First-principles data

clean (0001) surface of ruthenium, reaction HfCl4 → HfCl3* + Cl* at a full inhibitor layer of 2,2,6,6-tetramethyl-3,5-heptanedione (enol) (bound by Hthd → C11H19O2* + ½ H2; 1.9 per nm²), 10 Pa gas pressure, 1.57 nm² cell by transition-state theory on rev-vdW-DF2//r²SCAN+rVV10 (remark: not checked against measurements; a higher saddle may lie on the way; other bonds change too; the inhibitors move aside, over an unknown barrier; with estimated vibrations) => log10 of the site-normalised net rate (s⁻¹) at 150 °C, parallel reactions not considered 4.2, log10 of the site-normalised net rate (s⁻¹) at 250 °C, parallel reactions not considered 4.1, log10 of the site-normalised net rate (s⁻¹) at 350 °C, parallel reactions not considered 4.1
an O vacancy near the interface of amorphous Al2O3 on amorphous InGaZnO4, 1.5 Å into the amorphous InGaZnO4 from interface 1, total charge +2, reaction: H in the O vacancy + H on a nearby anion → the vacancy + H2 by HISS + transition-state theory with a kT/h prefactor (remark: one path at one site in one model; not checked against measurements) => log₁₀ of the forward reaction rate (s⁻¹) including zero-point energy at 125 °C -4.1, log₁₀ of the forward reaction rate (s⁻¹) including zero-point energy at 400 °C 3.1
ZrCl4 on hydroxylated β-Ga2O3(010) with 5.8 nm⁻² terminal and 5.8 nm⁻² bridging OH, coverage 0.73 per nm², reacted: split into ZrCl3 (on Ga and O) and Cl (on Ga), 1 Zr-Cl bond opened by HSE06-D3//r²SCAN+rVV10 (remark: not checked against measurements; other products may be lower) => ΔE_ads, reactive, from the gas phase (exothermic < 0) -2.62 eV
amorphous In-Ga-O with In:Ga = 3:1, O atom (bonded to 1 In and 2 Ga; 2.42 Å from the defect) at an O vacancy holding two H (charge 0; as two H on metals; the missing O was bonded to 1 In and 2 Ga; nearest metals Ga at 1.8 Å, In at 2.2 Å, Ga at 2.5 Å, Ga at 2.9 Å and Ga at 3.5 Å) by HSE06 on r²SCAN geometries (remark: such values missed their lab check; a learned potential made the glass) => ¹⁷O NMR quadrupolar coupling parameter C_Q 6.49 MHz
surface reaction CHCCHCHC_ads → CHCCH_ads + CHC_ads over Cu(111) by harmonic transition-state theory on optB88-vdW//rev-vdW-DF2 (remark: the same calculation in rev-vdW-DF2 missed its lab check on barriers) => log10 of the rate constant of the forward reaction in s⁻¹ at 200 °C -3.2, log10 of the rate constant of the forward reaction in s⁻¹ at 300 °C -0.2, log10 of the rate constant of the forward reaction in s⁻¹ at 400 °C 2.0, base-10 logarithm of the per-site reverse rate constant in s⁻¹ at 300 °C and unit coverages 7.7
InGaZnO4 (space group P2/m), F_O-N_O, ordered cation sublattice, most stable configuration taken separately for each charge state by DD-r²SCAN (remark: not checked against measurements) => relaxation volume for q = +1, E_F at the VBM 6.3 Å³, trace of the relaxation volume tensor for q = +1, E_F at the CBM 10.0 Å³
hydrogen-passivated Si(100)-2×1 surface with one H bonded to each dimer Si atom, reaction Si-H* + SiMe3(NHSiMe3) → Si-SiMe3* + SiMe3(NH2) (ligand exchange on a hydrogen-ended surface), cell area 1.18 nm² by HSE06-D3(BJ)//r²SCAN+rVV10 (remark: its k-points omit Γ, so the gap may be too wide) => theoretical initial band gap E_g of the thin slab with its surface states 2.12 eV, slab HOMO energy vs. vacuum before reaction -5.50 eV, vacuum-aligned lowest empty level of the slab before the surface reaction -3.38 eV, theoretical band gap E_g of the thin slab with surface states at the transition-state geometry 2.09 eV, theoretical HOMO–LUMO gap of the thin slab after reaction (including surface states, any gaseous by-product removed) 2.12 eV, vacuum-referenced highest occupied level of the reacted slab once any volatile product has desorbed -5.22 eV
bare TiN(100), reaction [CH3S]* + Ru(tmm)(CO)3 → [CH3S]Ru(tmm)(CO)2* + CO (Ru(tmm)(CO)3 = tricarbonyl(trimethylenemethane)ruthenium) at a full inhibitor layer of methanethiol (bound by MeSH → CH3S* + ½ H2; 6.2 per nm²), less one molecule per cell,, 1.78 nm² cell by optB88-vdW//r²SCAN+rVV10 (remark: not checked against measurements; an unconfirmed saddle) => apparent activation energy relative to the separated reactants 1.31 eV, E_TS − E_IS, with the adsorbed state as initial state (IS) 1.73 eV
MoSi2 (space group I4/mmm), C11b crystal, stretched equibiaxially in the (110) plane, thickness unconstrained by r²SCAN => minimum acoustic tensor eigenvalue ρv² under 8% biaxial strain 104.4 GPa
gas-phase reaction Ga(CF3)3 → Ga(CF3)2 + CF3 by ωB97M-V//PBE0-D3(BJ) (remark: not checked against measurements) => BDE_298 290.7 kJ mol⁻¹, ΔG (298 K, 1 bar) 234 kJ mol⁻¹, ΔG (500 K, 1 bar) 193 kJ mol⁻¹, ΔG (700 K, 1 bar) 153 kJ mol⁻¹
germanium-doped β-Ga2O3 (C2/m) at a doping level of 9.5×10²⁰ cm⁻³ (2.5% of the gallium sites), periodic neutral impurity centers of C_1h symmetry, 4 O in the first coordination shell, pristine r2SCAN lattice vectors, non-SOC calculation by HSE06 on r²SCAN geometries (remark: not checked against measurements; another form is close in energy, and other methods may prefer it) => Fermi level position above the conduction band edge of the undoped host in the rigid-band approximation (RBA) at the same electron count 1.044 eV, rigid-band DOS at E_F of the host at the same n-type carrier concentration 1.7e+21 per eV per cm³
W(110) + 3.5 Cl nm⁻² (terrace), etch step *WOCl3 + *Cl → WOCl4(g) (the W is an adatom, and takes Cl from the terrace), 1.13 nm² supercell by r²SCAN+rVV10 (remark: the saddle covers only part of the step; the saddle may be that of another motion) => ΔE_ZPE for the forward barrier, taken from the beginning of the path 0.00 eV
dehydrated a-SiO2 (strained, exposed Si sites, 1.4 free OH nm⁻²), Si atom (in C3H7Cl2Si; bonded to C and 2 Cl, and to O of the surface) of reacted Si(nPr)Cl3 (split into C3H7Cl2Si (on O) and Cl (on Si)), adsorbed at an areal density of 0.69/nm² by PBEsol ΔSCF on r²SCAN+rVV10 geometries (remark: its lab check passed, but had no case like this; one small patch, and a learned potential made the glass; the surface is metastable, as it has a lower form; other products may be lower) => BE(Si 2p3/2) relative to E_vac of the surface prior to adsorption (single-line experimental calibration) 108.17 eV, Si 2p3/2 CLS relative to the substrate component -0.40 eV
dangling bond of N3≡Ga• type near the GaN(1-100)/SiO2 interface, 0.7 Å into the GaN from interface 1, total charge 0, reaction: Ga• + H2 → Ga-H + H by r²SCAN (remark: one path at one site in one model; the end was held apart, and is no minimum; not checked against measurements) => final-state energy on the reaction path, measured from the unreacted neutral dangling bond and isolated H2 1.34 eV
substitutional Mn–Se vacancy complex, with Mn at the W site, in freestanding monolayer 2H-WSe2 by r²SCAN+rVV10 (remark: such values missed their lab check) => charge-state transition level (2-/-) referenced to the VBM 2.19 eV, charge-state transition level (2-/-) under the CBM -0.49 eV, (-1/-2) charge transition level relative to the vacuum level -3.15 eV
HfZrO4 (space group Pc), interstitial N, polar orthorhombic phase, Hf and Zr in alternate (001) planes, charge -3, on the O site with 2 Zr at 2.04 to 2.16 Å and 1 Hf at 2.13 Å by r²SCAN (remark: metastable, as the same atoms form a lower defect) => Bader atomic charge at a single O site (distance to defect centre: 4.7 Å) -1.33 e
hexagonal La2O3, point defect Mo_La by DD-RSH-CAM (remark: the carriers may be the host's own; a charge may not be stable) => highest stable defect charge state 4 e
adlayer of acac on Si-terminated PtSi(011) (axes b < a < c), 1.58 nm² cell, acac: acetylacetonate by optB88-vdW//rev-vdW-DF2 (remark: not checked against measurements; lies above a mixture of thinner and denser layers in rev-vdW-DF2) => coverage-dependent average formation energy per adsorbate, θ = 3.2 nm⁻², relative to CH4, H2O and H2 in the gas phase 3.45 eV
Zr(NMe2)4 adsorbed on bare monoclinic HfO2(-111), non-dissociative adsorption, θ = 0.76 nm⁻² by RPBE-D3//r²SCAN+rVV10 (remark: not checked against measurements) => electronic adsorption energy ΔE_ads, exothermic negative -3.02 eV
bare Mo(110), MoCl5 adsorbed on a full inhibitor layer of trimethoxy(propyl)silane (bound by Si(nPr)(OMe)3 → SiC5H13O2* + CH2O* + ½ H2; 2.0 per nm²), less one molecule per cell,, 1.54 nm² cell by r²SCAN+rVV10 => shortest adsorbate–surface Cl–Mo distance (Cl of the adsorbate, Mo of the surface) 2.52 angstrom, minimum adsorbate–surface Mo–Mo distance 2.53 angstrom, height of the precursor Mo atom above the topmost heavy atom of the undisturbed layer -3.2 angstrom, net Bader charge of the adsorbed molecule -2.09 e
α-quartz GeO2 (space group P3121), point defect F_O, charge 0, spin 1/2, about C1 symmetry, nucleus: O with 2 Ge at 1.74 to 1.77 Å, 1.77 Å from the atom with the most spin by HSE (remark: this charge is never the stable one) => smallest-magnitude principal value of the ¹⁷O hyperfine tensor -63.2 MHz, ¹⁷O principal hyperfine coupling constant (middle by magnitude) -64.0 MHz, largest-magnitude principal value of the ¹⁷O hyperfine tensor -125 MHz, core contribution to the ¹⁷O Fermi contact term 15.8 MHz
organosilicate glass (SiCOH) with two methyl groups to three Si (modelled as Si27C18O45H54), reaction Si-CH3 + H2 → Si-H + CH4 of one molecule with one Si-CH3 bond, at one 1.83 Å bond picked as typical, with the attacked Si bonded to 3 O and 1 C, and the leaving C to 3 H and 1 Si at angles of 109°, 111° and 112° to the bond by transition-state theory on r²SCAN+rVV10 (remark: not checked against measurements; the glass is a bond-switching model; other bonds change too; may be several orders of magnitude too high; no tunnelling or back reaction) => log10 rate coefficient (s⁻¹, molecule already at the bond, 25 °C) -41.0, log10 per-bond rate (s⁻¹, equilibrated with 1 bar of gas, 25 °C) -44.9
Al3Lu (space group Pm-3m), interstitial O by r²SCAN + defect scattering theory (remark: not checked against measurements) => residual resistivity per atomic percent in the dilute limit 14.2 μΩ cm per at.%
conversion of adsorbed NH3 and adsorbed chlorine into adsorbed NH2 and adsorbed HCl on Ni/Si-terminated NiSi(111) by r²SCAN+rVV10//rev-vdW-DF2 (remark: not checked against measurements) => ΔE_rxn (species adsorbed separately) 1.60 eV
aqueous SiH3-Br + HF reaction (Si-Br cleavage), associative pathway, 3 additional explicit waters, etchant concentration 1 mol/L by ωB97M-V/SMD//B3LYP-D4 (remark: this method missed its lab check) => effective activation Gibbs energy at 25 °C (maximum rise above the lowest preceding minimum, reactants included) 25.8 kJ mol⁻¹, log10 of the reaction rate per bond in 1/s from the Eyring equation at 25 °C with 1 M etchant 8.3, common logarithm of the per-bond second-order rate constant k_2 in L mol⁻¹ s⁻¹ (Eyring theory, 25 °C, infinite dilution) 8.3
individual Ru adatom on Co(0001) in the presence of 0.25 ML of coadsorbed S by RPBE (remark: the added element's arrangement is assumed) => d(ad–Co), shortest, most stable site 2.34 angstrom, height above the topmost atom of the clean surface at the most stable adsorption site 0.24 angstrom, Bader charge q in the most favorable site 0.26 e, adatom local spin magnetic moment, magnitude, by Hirshfeld analysis at the energetically most favorable site 1.58 μ_B
CH2CHC adsorbed on Ni(111) by RPBE//rev-vdW-DF2 (remark: the same calculation in rev-vdW-DF2 missed its lab check) => formation energy relative to CH4(g) and H2(g) 4.27 eV
wurtzite ZnO (space group P63mc), point defect N_i, charge +1, Cs symmetry, local vibrational mode: the highest of 2, mainly a stretch of O-N by r²SCAN (remark: its lab check passed, but had no case like this) => harmonic wavenumber ν̃ 1420 cm-1, harmonic vibrational frequency with the defect's ¹⁴N replaced by ¹⁵N 1395 cm-1, harmonic wavenumber after ¹⁶O → ¹⁸O isotopic substitution of one oxygen atom 1.26 Å from the defect's nitrogen 1382 cm-1
gas-phase ion-pair formation e⁻ + Ir(Me-amd)(CO)2 → Ir(CO)2⁻ + Me-amd⁺ (rearranged) + e⁻, Me-amd: N,N'-dimethylacetamidinato by PBE0-D3(BJ)//ωB97X-D3(BJ) (remark: not checked against measurements) => reaction threshold energy from thermochemistry at 0 K 10.48 eV
D023 Al3Zr(114) / 7 atomic planes of N-terminated rock-salt TiN(111) / D023 Al3Zr(114) junction, bottom to top, 1:8:1 surface-cell matching, strain up to 3.6%, close-packed rows parallel, leads aligned by r²SCAN + Landauer transport (remark: this method missed its lab check on sharp joins of pure metals; an idealized interface) => specific resistance 3.77 fΩ m², mean electron reflection probability 58.6 %, ballistic Landauer conductance per unit area 0.1555 ×10¹⁵ S/m²
amorphous Ta2O5 with 4.7 OH/nm², bis(ethylcyclopentadienyl)ruthenium adsorbed on a full inhibitor layer of butanethiol (bound by BuSH + OH* → C4H9S* + H2O; 3.1 per nm²), 10 Pa gas pressure, 1.27 nm² cell by transition-state theory on HSE06-D3(BJ)//r²SCAN+rVV10 (remark: not checked against measurements; one patch of a glass that a learned potential made; the slab has a lower form; with estimated vibrations) => log10 θ_mol,eq (fractional, non-reactive) at 250 °C -6.8
OH occupying one Se site in an unsupported 1T-phase ZrSe2 monolayer by HSE (remark: depends on the cell's size; one charge is never the lowest in HSE06 (negative U); such values missed their lab check) => charge-state transition level (-/0) referenced to the VBM 0.81 eV, charge-state transition level (-/0) under the CBM 0.40 eV, (0/-1) charge transition level relative to the vacuum level -5.37 eV